Relaxed structures from a DFT study of interstitial B at the Si core of the basal 90° Shockley partial in SiC (P63mc)

They can include metastable forms and reference structures, such as a clean host or a free molecule. Learned potentials proposed many of the starting structures, and made any amorphous part.

The defect in the dipole's cell (BC448Si448, charge -2, net moment 1 μB), relaxed in r2SCAN:
897
Lattice="19.5304 -20.1947 -1.4829 17.7455 20.1947 1.5496 0 0 12.3107" pbc="T T T"
C 7.015 -2.98 -0.082
Si 5.337 -2.254 -0.097
C 19.113 -17.969 -0.008
Si 20.905 -17.345 -0.017
C 15.702 -15.409 0.013
C 20.989 -15.45 0.002
Si 17.468 -14.795 0.011
Si 22.779 -14.825 0.003
C 17.506 -12.901 0.024
C 22.818 -12.92 0.025
Si 15.738 -12.275 0.027
Si 21.044 -12.284 0.025
Si 26.39 -12.312 0.045
C 10.429 -10.416 0.03
C 15.738 -10.394 0.039
C 21.054 -10.389 0.039
C 26.4 -10.398 0.048
Si 13.963 -9.781 0.04
Si 19.274 -9.757 0.042
Si 24.621 -9.744 0.045
C 8.649 -7.952 0.007
Si 10.421 -7.36 0.04
C 31.826 -5.345 0.033
Si 6.937 -4.854 -0.03
Si 28.185 -4.583 0.038
C 33.75 -2.816 0.02
C 28.17 -2.648 0.02
Si 31.969 -2.153 0.039
C 13.942 -7.9 0.053
C 19.252 -7.861 0.055
C 24.616 -7.832 0.053
C 29.977 -7.835 0.052
Si 15.697 -7.259 0.059
Si 21.025 -7.226 0.056
Si 26.401 -7.175 0.055
C 10.413 -5.509 0.062
C 15.644 -5.375 0.078
C 20.969 -5.336 0.067
C 26.384 -5.265 0.059
Si 12.14 -4.821 0.082
Si 17.393 -4.726 0.076
Si 22.742 -4.685 0.066
C 12.084 -2.935 0.126
C 17.274 -2.834 0.092
C 22.616 -2.794 0.075
Si 15.48 -2.219 0.11
Si 20.791 -2.181 0.08
Si 26.226 -2.051 0.077
C 15.247 -0.334 0.135
C 20.55 -0.3 0.085
C 25.719 -0.21 0.084
Si 18.756 0.323 0.095
Si 23.978 0.374 0.07
Si 10.321 -2.409 0.154
Si 13.424 0.277 0.188
C 9.897 -0.575 0.45
C 8.31 -0.559 1.103
Si 7.892 -2.393 1.443
C 2.94 -0.318 1.429
Si 4.763 0.293 1.375
C 4.942 2.184 1.438
Si 6.779 2.768 1.442
Si 18.25 -17.333 1.535
C 23.661 -15.47 1.538
C 18.336 -15.438 1.547
Si 20.114 -14.811 1.545
Si 7.768 -7.353 1.54
C 7.782 -5.496 1.523
C 4.443 -2.876 1.455
Si 2.719 -2.214 1.463
B 29.637 -0.279 1.506
C 34.903 -0.294 1.541
Si 36.693 0.332 1.533
Si 31.417 0.452 1.541
C 6.822 4.676 1.496
Si 10.431 10.437 1.543
C 15.803 12.306 1.537
C 21.101 12.283 1.537
Si 17.586 12.931 1.533
Si 22.873 12.885 1.537
Si 12.247 12.963 1.53
C 17.65 14.822 1.517
C 22.911 14.763 1.516
Si 14.103 15.483 1.518
Si 19.438 15.451 1.509
C 19.563 17.348 1.482
Si 17.818 17.995 1.49
Si 14.836 -14.772 1.554
C 14.861 -12.888 1.565
C 20.156 -12.911 1.562
C 25.49 -12.945 1.577
Si 13.09 -12.276 1.566
Si 18.386 -12.28 1.565
Si 23.714 -12.292 1.569
C 13.089 -10.406 1.575
C 18.391 -10.391 1.579
C 23.727 -10.389 1.58
Si 11.313 -9.81 1.571
Si 16.615 -9.764 1.581
Si 21.945 -9.751 1.581
Si 27.293 -9.746 1.59
C 11.303 -7.946 1.579
C 16.589 -7.874 1.595
C 21.93 -7.848 1.592
C 27.298 -7.825 1.592
Si 13.055 -7.3 1.593
Si 18.354 -7.241 1.597
Si 23.71 -7.203 1.593
Si 29.084 -7.174 1.591
C 13.019 -5.425 1.616
C 18.295 -5.353 1.611
C 23.668 -5.306 1.602
C 29.103 -5.255 1.586
Si 9.544 -4.919 1.602
Si 14.753 -4.753 1.621
Si 20.056 -4.71 1.609
Si 30.952 -4.697 1.58
Si 25.455 -4.636 1.601
C 14.65 -2.86 1.648
C 19.929 -2.818 1.62
C 31.056 -2.842 1.568
C 25.351 -2.739 1.61
Si 18.124 -2.2 1.63
Si 29.221 -2.152 1.57
Si 34.677 -2.188 1.556
Si 23.486 -2.143 1.615
C 17.905 -0.315 1.64
C 23.173 -0.271 1.628
C 28.139 0.057 1.58
Si 21.393 0.339 1.626
Si 26.465 0.503 1.626
C 10.508 2.084 1.646
C 15.93 2.201 1.635
C 21.23 2.233 1.611
C 31.609 2.328 1.555
C 26.383 2.382 1.596
Si 12.301 2.768 1.64
Si 17.695 2.837 1.618
Si 22.973 2.879 1.604
Si 33.373 2.898 1.553
Si 28.144 2.963 1.565
C 12.235 4.67 1.599
C 17.61 4.726 1.596
C 22.912 4.766 1.589
C 28.17 4.844 1.57
Si 8.627 5.288 1.56
Si 14.019 5.33 1.595
Si 19.377 5.365 1.589
Si 24.661 5.429 1.585
Si 29.938 5.438 1.568
C 8.637 7.218 1.554
C 13.992 7.237 1.574
C 19.337 7.258 1.574
C 24.639 7.304 1.576
C 29.951 7.316 1.576
Si 12.205 7.863 1.567
Si 17.559 7.878 1.571
Si 22.868 7.893 1.572
Si 28.178 7.916 1.576
C 12.208 9.772 1.551
C 17.551 9.769 1.556
C 22.856 9.767 1.56
Si 15.777 10.406 1.552
Si 21.089 10.396 1.554
Si 26.398 10.377 1.567
C 9.559 -3.089 1.665
Si 12.867 -2.261 1.674
Si 16.099 0.308 1.663
C 12.574 -0.378 1.755
Si 10.704 0.184 1.888
Si 7.493 0.206 2.751
C 5.624 -0.36 2.885
Si 6.937 -4.854 3.047
C 7.015 -2.98 2.996
Si 5.337 -2.254 2.981
Si 2.08 0.321 2.978
C 7.686 2.105 2.971
C 2.248 2.213 2.998
Si 4.058 2.827 2.987
Si 5.932 5.334 3.037
Si 22.073 15.421 3.046
C 16.908 17.36 3.034
C 19.114 -17.969 3.07
Si 20.906 -17.345 3.061
C 15.695 -15.422 3.09
C 20.989 -15.45 3.08
Si 17.465 -14.802 3.088
Si 22.779 -14.825 3.081
C 17.503 -12.905 3.102
C 22.818 -12.92 3.103
Si 15.738 -12.276 3.106
Si 21.044 -12.284 3.103
Si 26.39 -12.312 3.123
C 10.429 -10.416 3.108
C 15.738 -10.394 3.117
C 21.055 -10.389 3.117
C 26.4 -10.398 3.127
Si 13.963 -9.781 3.117
Si 19.274 -9.757 3.12
Si 24.621 -9.744 3.122
C 8.649 -7.952 3.084
C 13.942 -7.9 3.13
C 19.252 -7.861 3.133
C 24.616 -7.831 3.131
C 29.977 -7.835 3.133
Si 10.421 -7.359 3.117
Si 15.697 -7.259 3.137
Si 21.025 -7.226 3.133
Si 26.402 -7.174 3.131
C 10.413 -5.509 3.139
C 20.969 -5.336 3.145
C 26.386 -5.264 3.137
C 31.827 -5.345 3.129
Si 22.742 -4.684 3.144
Si 28.187 -4.586 3.134
C 33.754 -2.817 3.102
C 28.176 -2.652 3.132
Si 31.974 -2.155 3.085
Si 26.237 -2.049 3.139
C 32.273 -0.263 3.066
Si 34.051 0.343 3.077
C 34.218 2.241 3.088
C 23.841 2.268 3.147
C 29.015 2.439 3.122
Si 9.544 2.692 3.138
Si 20.348 2.851 3.149
Si 25.556 2.967 3.138
Si 30.773 2.957 3.101
C 9.528 4.625 3.117
C 14.932 4.709 3.138
C 20.269 4.74 3.131
C 25.537 4.837 3.125
C 30.818 4.832 3.108
Si 11.32 5.296 3.129
Si 16.708 5.352 3.131
Si 22.028 5.382 3.127
Si 27.298 5.456 3.109
C 11.311 7.217 3.108
C 16.67 7.25 3.113
C 21.992 7.27 3.113
C 27.293 7.325 3.112
Si 9.531 7.866 3.094
Si 14.885 7.871 3.11
Si 20.219 7.883 3.11
Si 25.519 7.908 3.113
C 9.538 9.784 3.083
C 14.884 9.768 3.093
C 20.207 9.768 3.096
C 25.511 9.773 3.106
Si 13.107 10.412 3.088
Si 18.439 10.403 3.092
Si 23.739 10.384 3.097
C 13.131 12.318 3.076
C 18.46 12.298 3.075
C 23.74 12.259 3.081
Si 14.921 12.942 3.073
Si 20.235 12.918 3.072
C 14.982 14.836 3.06
C 20.293 14.807 3.052
Si 16.782 15.464 3.053
C 15.644 -5.375 3.155
Si 12.14 -4.821 3.159
Si 17.393 -4.726 3.154
C 12.084 -2.935 3.204
C 17.274 -2.834 3.17
C 22.616 -2.794 3.153
Si 10.321 -2.409 3.232
Si 15.48 -2.219 3.187
Si 20.792 -2.182 3.159
C 15.247 -0.334 3.213
C 20.551 -0.301 3.167
C 25.772 -0.203 3.198
Si 18.757 0.323 3.175
Si 24.007 0.372 3.18
Si 28.827 0.607 3.218
C 13.24 2.169 3.191
C 18.593 2.216 3.159
Si 15.015 2.817 3.17
Si 13.424 0.277 3.265
C 9.897 -0.575 3.528
C 8.31 -0.559 4.18
C 4.443 -2.876 4.532
Si 7.892 -2.393 4.521
Si 2.719 -2.214 4.541
C 2.939 -0.318 4.507
Si 4.763 0.293 4.453
C 4.942 2.184 4.516
Si 6.779 2.768 4.52
Si 18.25 -17.333 4.613
C 23.661 -15.471 4.616
C 18.334 -15.439 4.625
Si 14.833 -14.779 4.632
Si 20.113 -14.811 4.623
C 14.86 -12.892 4.642
C 20.155 -12.911 4.639
Si 13.092 -12.274 4.645
Si 18.385 -12.282 4.643
Si 23.715 -12.292 4.647
Si 11.314 -9.809 4.649
Si 7.768 -7.352 4.617
C 7.782 -5.495 4.601
C 31.019 -2.77 4.641
Si 34.68 -2.186 4.633
Si 29.221 -2.055 4.634
C 34.904 -0.292 4.619
C 29.69 -0.214 4.628
Si 36.694 0.332 4.611
Si 31.45 0.371 4.61
C 31.599 2.273 4.631
Si 33.365 2.879 4.629
C 6.822 4.676 4.574
Si 8.627 5.288 4.638
Si 29.947 5.452 4.648
C 8.637 7.218 4.632
Si 12.205 7.863 4.645
Si 17.558 7.879 4.649
C 12.209 9.772 4.63
C 17.551 9.77 4.633
C 22.856 9.768 4.638
Si 10.431 10.437 4.622
Si 15.777 10.406 4.63
Si 21.089 10.396 4.632
Si 26.398 10.378 4.645
C 15.803 12.306 4.615
C 21.101 12.283 4.614
Si 17.586 12.931 4.611
Si 22.873 12.886 4.615
Si 12.248 12.963 4.618
C 17.65 14.822 4.594
C 22.911 14.763 4.593
Si 14.104 15.482 4.598
Si 19.438 15.451 4.587
C 19.564 17.348 4.559
Si 17.818 17.995 4.568
C 18.021 19.891 4.551
C 25.49 -12.945 4.655
C 13.09 -10.404 4.654
C 18.391 -10.392 4.656
C 23.727 -10.388 4.659
Si 16.615 -9.764 4.659
Si 21.945 -9.75 4.659
Si 27.293 -9.744 4.668
C 11.303 -7.945 4.657
C 16.589 -7.874 4.673
C 21.93 -7.848 4.67
C 27.299 -7.821 4.671
Si 13.055 -7.3 4.671
Si 18.354 -7.241 4.674
Si 23.711 -7.202 4.671
Si 29.086 -7.171 4.672
C 13.019 -5.425 4.694
C 18.295 -5.354 4.689
C 23.668 -5.307 4.679
C 29.103 -5.25 4.67
Si 9.544 -4.919 4.68
Si 14.753 -4.753 4.699
Si 20.056 -4.71 4.687
Si 30.935 -4.666 4.656
Si 25.453 -4.632 4.676
C 9.559 -3.088 4.742
C 14.65 -2.86 4.726
C 19.929 -2.819 4.697
C 25.352 -2.739 4.683
Si 18.124 -2.2 4.708
Si 23.49 -2.146 4.692
C 17.906 -0.316 4.718
C 23.18 -0.276 4.711
Si 16.099 0.308 4.741
Si 21.4 0.339 4.705
Si 26.659 0.542 4.735
C 10.508 2.084 4.723
C 15.93 2.201 4.712
C 21.234 2.233 4.69
C 26.421 2.409 4.677
Si 12.301 2.768 4.718
Si 17.695 2.837 4.696
Si 22.978 2.876 4.684
Si 28.158 3.035 4.659
C 12.235 4.67 4.676
C 17.609 4.726 4.673
C 22.913 4.765 4.668
C 28.175 4.886 4.654
Si 14.019 5.33 4.672
Si 19.376 5.365 4.667
Si 24.663 5.429 4.664
C 13.992 7.237 4.652
C 19.337 7.259 4.651
C 24.64 7.304 4.654
C 29.955 7.325 4.655
Si 22.868 7.893 4.65
Si 28.178 7.917 4.653
Si 12.867 -2.261 4.751
C 12.573 -0.378 4.832
Si 10.704 0.184 4.966
Si 7.493 0.206 5.829
C 5.624 -0.36 5.962
C 7.686 2.105 6.048
C 19.112 -17.969 6.149
Si 20.905 -17.345 6.139
Si 6.937 -4.854 6.125
C 7.015 -2.98 6.074
Si 5.337 -2.254 6.059
Si 2.079 0.321 6.056
Si 28.808 0.53 6.135
C 2.248 2.213 6.077
Si 4.058 2.827 6.064
Si 5.932 5.334 6.115
Si 20.236 12.918 6.15
C 14.985 14.835 6.139
C 20.294 14.807 6.13
Si 22.073 15.421 6.124
Si 16.783 15.464 6.131
C 16.909 17.361 6.113
C 15.695 -15.423 6.168
C 20.989 -15.45 6.158
Si 17.464 -14.802 6.167
Si 22.778 -14.825 6.159
C 17.503 -12.906 6.18
C 22.818 -12.92 6.181
Si 15.737 -12.278 6.183
Si 21.044 -12.284 6.181
Si 26.39 -12.311 6.201
C 10.43 -10.414 6.186
C 15.738 -10.396 6.195
C 21.054 -10.389 6.195
C 26.401 -10.396 6.204
Si 13.964 -9.78 6.195
Si 19.274 -9.758 6.197
Si 24.622 -9.742 6.2
C 8.649 -7.951 6.162
C 13.942 -7.9 6.208
C 19.252 -7.862 6.211
C 24.619 -7.828 6.208
C 29.978 -7.831 6.211
Si 10.421 -7.359 6.195
Si 15.697 -7.259 6.214
Si 21.025 -7.226 6.211
Si 26.404 -7.168 6.209
C 10.413 -5.509 6.217
C 15.644 -5.375 6.233
C 20.969 -5.337 6.222
C 26.388 -5.252 6.214
C 31.823 -5.324 6.199
Si 12.14 -4.821 6.237
Si 17.393 -4.727 6.232
Si 22.741 -4.685 6.221
Si 28.188 -4.562 6.202
C 17.273 -2.835 6.247
C 22.616 -2.796 6.23
C 33.753 -2.817 6.177
C 28.182 -2.594 6.192
Si 20.792 -2.184 6.236
Si 26.219 -2.051 6.223
Si 31.981 -2.149 6.175
C 20.554 -0.302 6.243
C 32.281 -0.266 6.155
Si 34.057 0.345 6.159
Si 24.035 0.365 6.245
C 18.594 2.216 6.237
C 34.218 2.24 6.167
C 23.854 2.263 6.221
C 29.012 2.403 6.177
Si 9.544 2.692 6.215
Si 15.014 2.817 6.248
Si 20.349 2.851 6.226
Si 30.766 2.934 6.173
Si 25.567 2.962 6.216
C 9.528 4.625 6.194
C 14.932 4.709 6.216
C 20.268 4.74 6.208
C 25.539 4.836 6.204
C 30.817 4.818 6.182
Si 11.32 5.296 6.206
Si 16.707 5.352 6.209
Si 22.027 5.382 6.204
Si 27.296 5.468 6.192
C 11.311 7.217 6.186
C 16.67 7.251 6.191
C 21.992 7.27 6.191
C 27.291 7.333 6.193
Si 9.531 7.866 6.172
Si 14.885 7.871 6.188
Si 20.219 7.883 6.188
Si 25.517 7.912 6.191
C 9.538 9.785 6.161
C 14.884 9.768 6.172
C 20.207 9.768 6.173
C 25.51 9.776 6.184
Si 13.107 10.412 6.168
Si 18.439 10.403 6.169
Si 23.738 10.385 6.175
C 13.133 12.317 6.158
C 18.46 12.298 6.153
C 23.74 12.26 6.158
Si 14.923 12.942 6.152
C 12.084 -2.935 6.281
Si 10.321 -2.409 6.309
Si 15.48 -2.219 6.265
C 15.246 -0.334 6.29
C 25.806 -0.215 6.265
Si 13.423 0.277 6.343
Si 18.758 0.322 6.252
C 13.24 2.169 6.268
C 9.897 -0.575 6.606
C 8.31 -0.559 7.258
Si 4.763 0.293 7.531
C 4.443 -2.876 7.61
Si 7.892 -2.393 7.599
Si 2.719 -2.214 7.619
C 2.94 -0.318 7.585
C 4.942 2.184 7.594
Si 6.779 2.768 7.598
C 19.564 17.348 7.638
Si 17.818 17.995 7.646
C 18.021 19.891 7.63
Si 18.248 -17.334 7.691
C 23.661 -15.471 7.693
C 18.333 -15.44 7.703
Si 14.832 -14.781 7.71
Si 20.112 -14.812 7.7
C 14.859 -12.894 7.72
C 20.154 -12.912 7.717
C 25.49 -12.945 7.732
Si 13.091 -12.275 7.722
Si 18.384 -12.283 7.721
Si 23.715 -12.292 7.724
C 13.089 -10.405 7.731
C 18.39 -10.393 7.734
C 23.727 -10.387 7.736
Si 11.314 -9.81 7.728
Si 16.614 -9.765 7.736
Si 21.945 -9.75 7.736
Si 27.293 -9.742 7.746
C 11.303 -7.945 7.735
C 21.93 -7.848 7.748
C 27.3 -7.817 7.748
Si 7.768 -7.353 7.695
Si 13.055 -7.3 7.749
Si 23.711 -7.202 7.749
Si 29.085 -7.165 7.747
C 7.782 -5.495 7.678
C 29.1 -5.236 7.741
Si 30.933 -4.657 7.736
C 31.017 -2.764 7.722
Si 34.678 -2.186 7.713
Si 29.224 -2.031 7.715
C 34.902 -0.292 7.701
C 29.691 -0.192 7.651
Si 36.694 0.332 7.691
Si 31.441 0.378 7.689
C 31.597 2.275 7.709
Si 33.363 2.879 7.708
Si 28.162 3.013 7.717
C 6.822 4.676 7.652
C 22.913 4.764 7.743
C 28.176 4.873 7.724
Si 8.627 5.288 7.716
Si 19.376 5.365 7.744
Si 24.661 5.431 7.738
Si 29.947 5.445 7.723
C 8.637 7.218 7.71
C 13.991 7.237 7.729
C 19.336 7.259 7.729
C 24.638 7.305 7.73
C 29.955 7.321 7.731
Si 12.204 7.863 7.723
Si 17.558 7.879 7.727
Si 22.867 7.894 7.727
Si 28.179 7.919 7.731
C 12.208 9.772 7.708
C 17.551 9.77 7.711
C 22.855 9.768 7.715
Si 10.432 10.439 7.7
Si 15.778 10.406 7.708
Si 21.089 10.396 7.71
Si 26.398 10.378 7.723
C 15.804 12.306 7.693
C 21.101 12.284 7.692
Si 17.587 12.931 7.689
Si 22.873 12.886 7.692
Si 12.247 12.973 7.692
C 17.651 14.822 7.673
C 22.911 14.763 7.671
Si 14.106 15.484 7.675
Si 19.439 15.451 7.665
C 16.589 -7.874 7.75
Si 18.353 -7.241 7.752
C 13.019 -5.425 7.772
C 18.294 -5.354 7.766
C 23.667 -5.307 7.757
Si 9.544 -4.919 7.757
Si 14.753 -4.753 7.776
Si 20.055 -4.711 7.764
Si 25.452 -4.632 7.756
C 9.559 -3.088 7.82
C 14.65 -2.86 7.803
C 19.928 -2.82 7.774
C 25.35 -2.74 7.765
Si 12.867 -2.261 7.829
Si 18.123 -2.2 7.785
Si 23.488 -2.146 7.769
C 17.904 -0.316 7.793
C 23.191 -0.275 7.781
Si 16.098 0.308 7.817
Si 21.405 0.339 7.778
Si 26.661 0.525 7.83
C 10.508 2.084 7.801
C 15.929 2.201 7.79
C 21.236 2.233 7.765
C 26.424 2.393 7.754
Si 12.301 2.768 7.796
Si 17.694 2.837 7.773
Si 22.982 2.874 7.757
C 12.235 4.671 7.754
C 17.609 4.727 7.751
Si 14.019 5.33 7.75
C 12.573 -0.378 7.91
Si 10.704 0.184 8.044
Si 7.493 0.206 8.907
C 5.624 -0.36 9.04
Si 5.337 -2.254 9.136
Si 2.079 0.321 9.134
Si 28.81 0.53 9.132
C 7.687 2.104 9.126
Si 4.058 2.827 9.142
C 19.112 -17.969 9.226
Si 20.905 -17.345 9.216
C 20.989 -15.45 9.235
C 15.692 -15.424 9.247
Si 17.463 -14.803 9.245
Si 22.779 -14.825 9.236
C 8.649 -7.952 9.24
Si 6.937 -4.854 9.203
C 7.015 -2.98 9.151
C 32.267 -0.265 9.237
Si 34.049 0.345 9.241
C 2.248 2.213 9.154
C 34.215 2.24 9.246
C 29.005 2.398 9.247
Si 5.932 5.334 9.192
Si 9.531 7.867 9.249
C 9.538 9.786 9.238
C 14.884 9.769 9.249
Si 13.107 10.415 9.244
Si 18.439 10.403 9.247
C 13.132 12.323 9.232
C 18.461 12.298 9.23
C 23.74 12.26 9.236
Si 14.923 12.943 9.229
Si 20.236 12.918 9.228
C 14.984 14.837 9.216
C 20.294 14.807 9.208
Si 22.073 15.421 9.202
Si 16.783 15.465 9.209
C 16.908 17.361 9.19
C 17.502 -12.906 9.258
C 22.818 -12.92 9.258
Si 15.737 -12.277 9.261
Si 21.044 -12.284 9.258
Si 26.39 -12.311 9.278
C 10.429 -10.416 9.264
C 15.738 -10.395 9.272
C 21.054 -10.389 9.272
C 26.401 -10.396 9.281
Si 13.963 -9.782 9.273
Si 19.274 -9.758 9.274
Si 24.622 -9.742 9.278
C 13.942 -7.901 9.286
C 19.252 -7.862 9.288
C 24.618 -7.828 9.286
C 29.978 -7.831 9.285
Si 10.421 -7.359 9.273
Si 15.697 -7.259 9.292
Si 21.025 -7.226 9.289
Si 26.404 -7.168 9.288
C 10.413 -5.509 9.295
C 15.644 -5.375 9.311
C 20.968 -5.337 9.3
C 26.388 -5.253 9.292
C 31.822 -5.323 9.275
Si 12.14 -4.821 9.315
Si 17.393 -4.727 9.309
Si 22.741 -4.686 9.298
Si 28.187 -4.562 9.278
C 17.274 -2.835 9.325
C 22.614 -2.797 9.306
C 33.751 -2.815 9.256
C 28.179 -2.595 9.265
Si 15.48 -2.219 9.343
Si 20.791 -2.183 9.312
Si 26.218 -2.054 9.308
Si 31.977 -2.148 9.259
C 20.548 -0.302 9.313
Si 18.756 0.323 9.326
Si 24.026 0.367 9.323
C 13.24 2.169 9.346
C 18.593 2.216 9.312
C 23.85 2.264 9.297
Si 9.544 2.692 9.293
Si 15.015 2.817 9.325
Si 20.348 2.852 9.301
Si 30.762 2.932 9.251
Si 25.561 2.967 9.286
C 9.528 4.625 9.272
C 14.932 4.709 9.294
C 20.268 4.74 9.285
C 25.538 4.838 9.275
C 30.814 4.815 9.26
Si 11.32 5.296 9.284
Si 16.707 5.353 9.287
Si 22.027 5.382 9.279
Si 27.296 5.466 9.263
C 11.31 7.217 9.263
C 16.67 7.251 9.268
C 21.992 7.27 9.267
C 27.291 7.331 9.268
Si 14.885 7.871 9.265
Si 20.219 7.883 9.265
Si 25.517 7.911 9.267
C 20.207 9.768 9.251
C 25.51 9.775 9.261
Si 23.738 10.385 9.252
C 12.084 -2.935 9.359
Si 10.321 -2.409 9.387
C 15.246 -0.334 9.368
C 25.799 -0.215 9.353
Si 13.424 0.277 9.421
C 9.897 -0.575 9.683
C 8.311 -0.56 10.336
Si 4.763 0.293 10.608
C 4.443 -2.876 10.688
Si 7.892 -2.393 10.676
Si 2.719 -2.214 10.696
C 2.94 -0.318 10.662
C 29.646 -0.205 10.702
C 4.942 2.184 10.672
Si 6.779 2.768 10.675
C 6.822 4.676 10.729
C 22.912 14.763 10.749
Si 19.439 15.451 10.742
C 19.564 17.348 10.715
Si 17.818 17.995 10.724
C 18.02 19.891 10.708
Si 18.248 -17.334 10.768
C 23.661 -15.47 10.771
C 18.335 -15.439 10.78
Si 14.832 -14.776 10.788
Si 20.113 -14.811 10.777
C 14.859 -12.89 10.798
C 20.155 -12.911 10.794
C 25.49 -12.945 10.81
Si 13.089 -12.277 10.8
Si 18.386 -12.281 10.797
Si 23.714 -12.292 10.801
C 13.088 -10.407 10.809
C 18.391 -10.391 10.811
C 23.727 -10.388 10.813
Si 11.313 -9.81 10.805
Si 16.615 -9.764 10.813
Si 21.944 -9.751 10.814
Si 27.293 -9.744 10.823
C 11.303 -7.946 10.812
C 16.589 -7.874 10.828
C 21.929 -7.848 10.825
C 27.299 -7.821 10.825
Si 7.768 -7.353 10.773
Si 13.055 -7.3 10.827
Si 18.354 -7.241 10.829
Si 23.71 -7.203 10.826
Si 29.085 -7.17 10.822
C 7.782 -5.496 10.756
C 13.019 -5.425 10.849
C 18.295 -5.354 10.844
C 23.666 -5.307 10.835
C 29.101 -5.249 10.813
Si 9.544 -4.919 10.835
Si 20.056 -4.71 10.842
Si 30.932 -4.663 10.815
Si 25.451 -4.634 10.836
C 31.013 -2.767 10.804
C 25.347 -2.742 10.845
Si 34.677 -2.186 10.791
Si 23.484 -2.146 10.845
Si 29.213 -2.051 10.801
C 23.162 -0.276 10.846
C 34.899 -0.292 10.778
Si 21.389 0.339 10.849
Si 36.692 0.332 10.768
Si 31.42 0.372 10.776
C 21.23 2.233 10.84
C 31.591 2.271 10.788
C 26.407 2.413 10.828
Si 22.974 2.879 10.831
Si 33.359 2.877 10.788
Si 28.152 3.023 10.785
C 12.235 4.67 10.832
C 17.609 4.726 10.828
C 22.912 4.767 10.819
C 28.173 4.877 10.796
Si 8.627 5.288 10.793
Si 14.019 5.33 10.828
Si 19.376 5.365 10.822
Si 24.661 5.43 10.814
Si 29.945 5.448 10.799
C 8.637 7.218 10.787
C 13.991 7.237 10.807
C 19.337 7.259 10.806
C 24.639 7.304 10.807
C 29.954 7.322 10.807
Si 12.204 7.863 10.8
Si 17.558 7.879 10.804
Si 22.868 7.893 10.805
Si 28.178 7.915 10.809
C 12.208 9.772 10.784
C 17.551 9.769 10.789
C 22.856 9.768 10.793
Si 10.432 10.439 10.776
Si 15.778 10.406 10.785
Si 21.089 10.396 10.787
Si 26.398 10.377 10.8
C 15.805 12.306 10.77
C 21.101 12.283 10.77
Si 17.587 12.931 10.766
Si 22.873 12.886 10.77
Si 12.246 12.974 10.768
C 17.651 14.822 10.75
Si 14.105 15.485 10.753
Si 14.753 -4.753 10.854
C 9.559 -3.089 10.898
C 14.65 -2.86 10.881
C 19.929 -2.819 10.852
Si 12.867 -2.261 10.907
Si 18.124 -2.2 10.863
C 17.905 -0.315 10.871
Si 16.099 0.308 10.895
Si 26.602 0.545 10.914
C 10.508 2.084 10.879
C 15.93 2.201 10.867
Si 12.301 2.768 10.873
Si 17.694 2.837 10.85
C 12.573 -0.378 10.988
Si 10.704 0.184 11.121
Si 7.493 0.206 11.984
C 5.624 -0.36 12.118
Si 28.759 0.581 12.136
Si 2.079 0.321 12.211
C 7.686 2.105 12.204
C 2.248 2.213 12.232
Si 4.058 2.827 12.22
C 32.26 -0.262 12.323
Si 34.043 0.343 12.319
C 34.216 2.241 12.323
C 29.003 2.417 12.311
Si 30.762 2.945 12.324
C 9.528 4.625 12.35
C 30.813 4.824 12.335
Si 5.932 5.334 12.27
Si 27.298 5.454 12.347
C 11.311 7.217 12.341
C 16.67 7.25 12.346
C 21.992 7.27 12.345
C 27.293 7.324 12.348
Si 9.531 7.866 12.326
Si 14.885 7.871 12.343
Si 20.219 7.883 12.343
Si 25.519 7.907 12.346
C 9.538 9.785 12.315
C 14.885 9.767 12.326
C 20.207 9.768 12.329
C 25.511 9.773 12.339
Si 13.107 10.412 12.32
Si 18.439 10.403 12.325
Si 23.739 10.384 12.33
C 13.133 12.317 12.305
C 18.46 12.298 12.308
C 23.741 12.259 12.314
Si 14.923 12.942 12.306
Si 20.236 12.918 12.305
C 14.984 14.836 12.292
C 20.294 14.807 12.285
Si 22.073 15.421 12.279
Si 16.783 15.465 12.286
C 16.908 17.361 12.267
C 13.24 2.169 12.424
C 18.592 2.216 12.391
C 23.834 2.27 12.372
Si 9.544 2.692 12.371
Si 15.015 2.817 12.403
Si 20.348 2.851 12.38
Si 25.549 2.972 12.368
C 14.932 4.709 12.371
C 20.269 4.74 12.363
C 25.535 4.84 12.355
Si 11.32 5.296 12.362
Si 16.708 5.352 12.364
Si 22.028 5.382 12.358
C 18.021 19.891 13.785
